mBJ gives NaGaO2 in R-3m a theoretical difference between the lowest direct gap and the fundamental band gap in mBJ of 0.14 eV.
PBEsol predicts that HfO2: polar orthorhombic HfO2 with 2 Si added, and 2 Hf and 1 O removed, in charge state +2, structure d89fbc has an E − E_start of 0.23 eV.